Calculated properties

ZrNiZn3 (P-1, no. 2), point defect Al_Zn (6-fold site), 1 in 18 by PET-OMAD-S (machine-learned potential) → substitution energy -0.38 eV
Ga4Al2PAs5 (R3, no. 146), point defect Sb_P, 1 in 4 by rVV10 (remark: doubtful: it includes the strain energy of another functional's geometry) → substitution energy 0.75 eV
ordered Si0.5Ge0.25Sn0.25 (P-3m1, no. 164), point defect As_Ge, 1 in 8 by PET-OMat-S (machine-learned potential) → substitution energy 0.27 eV
ditantalum nitride (Ta2N) (P-31m, no. 162), point defect Bi_Ta, 1 in 18 by HSE06 hybrid DFT → substitution energy 5.59 eV
BaP3 (C2/m, no. 12), point defect As_P (3-fold site), 1 in 24 by DFT (PBEsol) → substitution energy 0.32 eV
Ca2Pd3Zn (R-3m, no. 166), point defect Zr_Ca, 1 in 8 by DFT (PBEsol) → substitution energy 0.90 eV
Ti3Se (P1, no. 1), point defect S_Se, 1 in 8 by MACE-MPA-0 (machine-learned potential) → substitution energy -0.66 eV
TiMoGe4 (C2/m, no. 12), Ti-site vanadium, 1 in 6 by HSE06 hybrid DFT → substitution energy 0.49 eV
Ag2ZnGeTe4 (I-4, no. 82), point defect Ga_Ge, 1 in 4 by AM05 (remark: doubtful: it includes the strain energy of another functional's geometry) → substitution energy -0.59 eV
NbPtB (Cmcm, no. 63), point defect C_B, 1 in 10 by r2SCAN meta-GGA → substitution energy 1.72 eV
α-tin monosulfide (Pnma, no. 62), point defect Ir_Sn, 1 in 16 by HSE06 hybrid DFT → substitution energy 1.96 eV
SnPtSe4 (P-3m1, no. 164), point defect Sb_Sn, 1 in 4 by rev-vdW-DF2 → substitution energy 0.60 eV